Computed values

According to hybrid DFT (HSE06), V_O near the a-ZrO2/a-Al2O3 interface (layer: amorphous Al2O3, distance from interface 1: 0.1 Å, bonded atoms: 2 Al + 1 Zr) (remark: one site in one model; a metastable level; the glass itself may hold the carrier; includes a wider rearrangement of the stack; not converged with the cell's size; a lower structure may be missing; this method missed its lab check; includes rebonding) has a Franck–Condon (vertical) transition level from charge +1 to +2, above E_v of a-ZrO2 of 2.49 eV, a relaxation energy after the vertical transition from charge +1 to +2 of 2.23 eV and a mass-weighted displacement ΔQ between charge states +2 and +1 of 19.5 amu^½ Å.